cubic scandium sesquioxide, N dopant on an O site next to a missing Sc atom (NO–VSc), most stable geometry for each charge state | r2SCAN (remark: not checked against measurements) | minimum principal component of the elastic dipole tensor, charge state +4, Fermi level at the valence band maximum (positive for expansion) 6.8 eV | intermediate principal value of the elastic dipole tensor (positive = expansive) for charge state +4, Fermi level at the VBM 12.7 eV | maximum eigenvalue of the elastic dipole tensor P<sub>ij</sub> for q = +4 and E<sub>F</sub> = E<sub>VBM</sub> (positive = expansive) 18.9 eV
HfSiO4 (space group I41/amd), Si on Hf's site next to a vacancy of O, in its lowest form at each charge | HSE06 (remark: not checked against measurements) | minimum principal component of the elastic dipole tensor, charge state +2, Fermi level at the valence band maximum (positive for expansion) -29.7 eV | intermediate principal value of the elastic dipole tensor (positive = expansive) for charge state +2, Fermi level at the VBM -8.2 eV | maximum eigenvalue of the elastic dipole tensor P<sub>ij</sub> for q = +2 and E<sub>F</sub> = E<sub>VBM</sub> (positive = expansive) 0.7 eV